Simulation summary

Q: What does rMS-RPBEl give for the point defect Bi_Ge in tetragonal ZrNiGe [P4/nmm] (1 in every 8 substituted)?
A: The density of states within about 0.4 eV of the Fermi level is 0.566 states/eV per atom.

Q: What does PBEsol give for the point defect W_Hf (site 1 of 2) in rhombohedral MgHf4Se8 [R-3m] (1 in every 8 substituted)?
A: The density of states within about 0.4 eV of the Fermi level is 0.365 states/eV per atom.

Task: estimate the HSE06 result for Al substituting for Ti in Ti3Se4 [P63/m] (1 in 12).
Answer: density of states within about 0.4 eV of the Fermi level 0.382 states/eV per atom

Task: estimate the r²SCAN result for tetragonal Y2CoNi3Ga4 [P-4m2].
Answer: density of states within about 0.4 eV of the Fermi level 0.641 states/eV per atom